Calculated properties

The (100) surface of CoAl6 [C2/m] (8.6 Å film) was studied in PBE, where its specific surface energy equals 0.88 J m-2.